Computed values

## TeO$_{2}$ (Ama2, #40)
diffusion Monte Carlo on cohesion (with LDA's fixed nodes) results
DMC atomization energy per atom: 3.42 eV atom⁻¹
experiment: TeO2 (P41212): cohesive energy 3.57 eV per atom (heats of formation)